Computed values

Within r2SCAN with spin-orbit coupling, HfOs2Si in Fm-3m is found to have an inversion energy by r2SCAN (negative if inverted) of 0.75 eV.
GaCr2Hf3N in Fd-3m was studied in r2SCAN, where its volume equals 16 Å³ per atom.
Within r2SCAN, Al2Co4SrGe2 in P4/mmm is found to have a formation energy of -0.4 eV per atom.
UReO6 in R32 was studied in r2SCAN+rVV10, where its formation energy equals -2.5 eV per atom.
Within r2SCAN, Ba2Ge in Pnma (species: O2) is found to have an energy given off on taking up O2 of 10.37 eV per molecule and a mass that the first step takes up as O2 of 2.3 %.
Within r2SCAN+rVV10, MnSc2HfSe6 in R-3 is found to have a calculated least direct gap of 1.42 eV.
NiCdMg3Ca2S7 in R-3m was studied in r2SCAN, where its largest atomic moment equals 1.39 μB, its magnetisation equals 0.00 T and its lead of parallel spins over the best other order equals -155 meV per magnetic atom.
Within r2SCAN, RbK3SeSCO3 in P3m1 is found to have a calculated band gap of 2.3 eV.
V3AlBi in R3m was studied in r2SCAN+rVV10, where its net magnetic moment equals 0.0 μB per atom.
Within r2SCAN, AlPt2Li in I4/mmm is found to have a shear modulus of 82 GPa and a Young's modulus of 212 GPa.
Within r2SCANh, Mn4GeSe2 in I4/mmm is found to have a calculated band gap of 1.6 eV.
Within r2SCAN, NbCaO3 in Pnma is found to have a volume of 12 Å³ per atom.
Fe3Sb2 in C2/m was studied in r2SCAN+rVV10, where its formation energy equals 0.0 eV per atom.
Within r2SCANh, sodium tetrathiotantalate in P-42_1c is found to have a calculated band gap of 3.2 eV.
Within r2SCAN+rVV10, Sc3Se5 in P-1 is found to have a formation energy of -1.8 eV per atom.
Within r2SCAN+U, PdNi2O4 in Cmmm is found to have a net magnetic moment of 0.0 μB per atom.
Within r2SCAN, magnesium orthosilicate in Imma is found to have a shear modulus of 94 GPa and a Young's modulus of 240 GPa. As measured, Mg2SiO4 (forsterite, Pnma) has a shear modulus of 80.5 GPa (298 K, Voigt-Reuss-Hill average). As measured, Mg2SiO4 (orthorhombic, Pnma) has a Young's modulus of 201 GPa (polycrystal, 293 K).
ordered Cs1.75Li1.25As7 in Fd-3m was studied in HSE06, where its formation energy equals -0.3 eV per atom.
Within r2SCAN+rVV10, SnZr2O5 in P-1 is found to have a volume of 13 Å³ per atom.
NaMn(SO4)2 in C2/m was studied in r2SCAN+U, where its calculated least direct gap equals 1.38 eV.
Within r2SCAN+rVV10, In3Te4Br in Cm is found to have a density of 5.37 g/cm³, an energy above competing phases of 12 meV/atom and a cohesive energy of 2.94 eV/atom.
Fe2Ni in Pnma was studied in r2SCAN, where its volume equals 11 Å³ per atom.
Within r2SCAN with independent particles and HSE06's gap, at long wavelengths, Mo4Li3O5N3 in C2/m (gap: HSE06, wavelength: 589, thickness: 500) is found to have a long-wave refractive index by independent particles of 3.05 and a long-wave birefringence by independent particles of 1.000.
CaMg8Tc(CN2)10 in P-3m1 was studied in r2SCAN, where its density equals 2.73 g/cm³, its energy above competing phases equals 71 meV/atom, its cohesive energy equals 5.49 eV/atom and its states at Fermi level equals 0.03 per eV per atom.
Within r2SCAN, NaMnMoO4F in C2/c is found to have a volume of 14 Å³ per atom.
MoV2Se6 in P6_3/mmc was studied in r2SCAN+rVV10 (remark: the magnetic order is undecided), where its largest atomic moment equals 1.20 μB, its magnetisation equals 0.13 T, its size of the spin polarisation at Fermi level equals 82 % and its lead of parallel spins over the best other order equals 0.0 meV per magnetic atom.
Within HSE06, Sb5B24O2N22Br6F in P1 is found to have a calculated band gap of 0.8 eV.
Within r2SCAN, Y2Sr3Si3 in Pbam is found to have a volume of 31 Å³ per atom.
Within r2SCAN+U+rVV10, VSnO2 in Cmcm is found to have a volume of 13 Å³ per atom.
lithium ozonide in Imm2 was studied in r2SCAN+rVV10, where its largest atomic moment equals 0.27 μB and its magnetisation equals 0.00 T.
Within r2SCAN, wurtz-stannite CdAg2GeS4 is found to have a bulk modulus of 59 GPa.
Within r2SCAN, Mg2Ag2SiO5 in I4/mcm is found to have a volume of 12 Å³ per atom.